Pt2Cu13 (space group P-1), (100) surface, 10.6 Å film / PBEsol / surface energy per unit area 1.9 J/m^2
orthorhombic Mn2MoB4 (space group Immm) / PBEsol / mean density of states in a window of roughly ±0.2 eV centred on E_F 0.341 states/eV per atom / electron spin polarization in an energy window around E_F -37.39 % / maximum spin magnetic moment on a single atom 1.674 μ_B
CsB3H8 (space group Cmcm), neutral B vacancy (3-fold site), 72-atom cell, from the pure elements / SevenNet-0+D3(BJ) (machine-learned potential) (remark: doubtful: a label or description may not fit the structure that was computed) / defect formation enthalpy ΔH_f 0.7 eV
tetragonal Ni2ZrSi2 (space group I4/mmm), In(Ni), sublattice concentration 1/10 / r2SCAN / mean density of states in a window of roughly ±0.4 eV centred on E_F 0.457 states/eV per atom
rhombohedral BiInSe2(11-20) surface (space group R3m), 4.2 Å slab / HSE06 / surface energy per unit area 0.2 J/m^2
orthorhombic Cu3Pt (space group Fmmm) / PBEsol+SOC / mean density of states in a window of roughly ±0.4 eV centred on E_F 0.435 states/eV per atom
monoclinic Ni6Co2SiGe3 (space group Pm), V(Co)⁰ (next to 5 Ge and 8 Ni), relative to the pure elements, supercell of 24 atoms / LDA (remark: doubtful: it includes the strain energy of another functional's geometry) / defect formation enthalpy ΔH_f 0.6 eV
trigonal Ga2Mo3VC2 (space group P3m1), Ga(V)⁰, periodic cell with 32 atoms / r²SCAN+D3(BJ)+SOC / mean density of states in a window of roughly ±0.4 eV centred on E_F 0.529 states/eV per atom
monoclinic SnZrS4 (space group Cm) / rVV10 (remark: without LO-TO splitting) / maximum zone-center phonon frequency (no LO-TO splitting) 326 cm-1
trigonal WPtSrO6(11-20) surface (space group P312), 5.2 Å slab / r2SCAN (remark: doubtful: a missing or small moment may come from starting with too little spin, or none) / CBM depth below vacuum 5.9 eV
monoclinic Sc3La3As2S (space group Cm) / optB88-vdW / mean density of states in a window of roughly ±0.4 eV centred on E_F 1.141 states/eV per atom
tetragonal NiPt4Co4(100) surface (space group I4/mmm), 7.9 Å slab / PBEsol+DMFT / maximum long-time d-shell magnetic moment in the paramagnetic phase 1.509 μ_B / instantaneous d-shell moment (maximum over sites) 1.887 μ_B / mass enhancement factor 2.697
CoAl2 (space group P4/mmm), neutral Al-on-Co antisite, 24-atom cell / HSE06 / mean density of states in a window of roughly ±0.4 eV centred on E_F 0.351 states/eV per atom
rhombohedral In8Pt6Si (space group R-3) / r2SCAN / a-axis lattice constant 7.736 angstrom / cell length c 16.94 angstrom / ρ 12.01 g/cm³ / mean distance to the closest neighbouring atom 2.651 angstrom / average distance between In and its 11 nearest neighbours 3.010 angstrom
trigonal Al2LaCaSi2 (space group P-3m1), Ca(i)⁰, periodic cell with 24 atoms / PBEsol / mean density of states in a window of roughly ±0.4 eV centred on E_F 0.418 states/eV per atom
Pd5AuAg2 (space group Pbam), neutral Ag vacancy, 32-atom cell / r2SCAN / average outward displacement of the defect's nearest neighbors -0.048 angstrom / largest host-atom relaxation distance 0.084 angstrom